{"formula": "Cu1 In1 S2", "sg": "Fdd2", "case": "I-42d configuration", "xc": "GW (G0W0 from HSE06)", "calculated band-gap energy [eV]": 0.98, "expt.": "Cu1 In1 S2 (I-42d): band gap = 1.55 eV (bulk)"}
{"formula": "SiCl2F3Br", "sg": "Cmce", "case": "at 0.5 GPa", "xc": "HSE12s+SOC", "calculated band-gap energy [eV]": 3.69}
{"formula": "Cu2As2SeS", "sg": "Pc", "case": "on the lattice of Au2As2SeS", "xc": "rev-vdW-DF2", "calculated band-gap energy [eV]": 0.00}
{"formula": "B2 O6 Sn1 V1", "sg": "R-3", "case": "ε_[0001] = -2.4%, uniaxial", "xc": "r²SCAN", "calculated band-gap energy [eV]": 0.47}